Calculated properties

1T-PdSe2 [P-3m1] by r²SCAN (remark: doubtful: it includes the strain energy of another functional's geometry) -> ΔE_f -0.3 eV per atom
Nb2IrAl5 [C2/m] by optB88-vdW (remark: doubtful: it includes the strain energy of another functional's geometry) -> ΔE_f -0.3 eV per atom
HfPdNiAl [F-43m] by PBEsol -> ΔE_f -0.7 eV per atom
Li2Ge2Te3 [C2/m] by MS2 -> ΔE_f -0.4 eV per atom
α-quartz SiO2 [P3_121] by PBEsol -> ΔE_f -2.9 eV per atom [experiment: formation enthalpy = -217 kcal/mol (α-quartz)]
Zn3Si2GeP6 [C2] by LDA (remark: doubtful: it includes the strain energy of another functional's geometry) -> ΔE_f -0.2 eV per atom
LuAgP2 [P4/nmm] by optB86b-vdW (remark: doubtful: it includes the strain energy of another functional's geometry) -> ΔE_f -0.7 eV per atom
PdAu3Ga6 [P3m1] by MACE-MPA-0 (machine-learned potential) -> ΔE_f -0.3 eV per atom
Zr3Ta3Ir2 [Pmm2] by HSE06 -> ΔE_f -0.5 eV per atom
Hf2Mn4Al3 [P-3m1], magnetic ordering: ferromagnetic by PBEsol -> ΔE_f -0.3 eV per atom
CdHg2S3 [Cc] by LDA -> ΔE_f -0.4 eV per atom
CoAu2CuIn2 [P3m1] by PBEsol -> ΔE_f 0.1 eV per atom
Hf2Pt6B [Fm-3m] by HSE06 (remark: doubtful: it includes the strain energy of another functional's geometry) -> ΔE_f -0.9 eV per atom
MgNi2Ga [Pm-3m] by r2SCAN+rVV10 -> ΔE_f -0.3 eV per atom
Ga4BN2As3 [R3m] by r²SCAN -> ΔE_f 0.2 eV per atom
Y3Se2 [R-3m] by SevenNet-0 (machine-learned potential) -> ΔE_f -1.4 eV per atom
C4H12Br6O4Ta2 [P-1] by PBEsol (remark: doubtful: it includes the strain energy of another functional's geometry) -> ΔE_f -0.8 eV per atom
Mn2Co3Al [Cmmm] by optPBE-vdW (remark: doubtful: it includes the strain energy of another functional's geometry) -> ΔE_f -0.2 eV per atom
Hf3NbO8 [Cmmm] by PBEsol (remark: doubtful: a missing or small moment may come from starting with too little spin, or none) -> ΔE_f -3.2 eV per atom
La2Cu2CSi2 [C2/m] by PBEsol -> ΔE_f -0.3 eV per atom
SrCd5Se6 [C2/m] by r²SCAN -> ΔE_f -0.9 eV per atom
Ti2Rh4Ni2B [I4/mmm] by RPA@r2SCAN (remark: doubtful: it includes the strain energy of another functional's geometry) -> ΔE_f -0.6 eV per atom
VPt3Zn2 [P4/mmm] by LDA (remark: doubtful: it includes the strain energy of another functional's geometry) -> ΔE_f -0.6 eV per atom
Hf2N [I4_1/amd] by PBEsol -> ΔE_f -1.4 eV per atom
Fe3Al2Ga [P-3m1] by LDA -> ΔE_f -0.4 eV per atom
Th2NAsO [Cm] by HSE06 -> ΔE_f -2.4 eV per atom
NbPtS4 [P2/m] by rVV10 -> ΔE_f -0.7 eV per atom
CaIn3 [Pm-3m] by r²SCAN -> ΔE_f -0.4 eV per atom
La2YScGa4 [P4/mmm] by r²SCAN -> ΔE_f -0.6 eV per atom
ScInGaAlO6 [R3] by WC (remark: doubtful: it includes the strain energy of another functional's geometry) -> ΔE_f -2.5 eV per atom
PbSiCSn [Pmm2] by mBEEF (remark: doubtful: it includes the strain energy of another functional's geometry) -> ΔE_f 0.7 eV per atom
Nb3TiC2Sn2 [P3m1] by PBEsol -> ΔE_f -0.6 eV per atom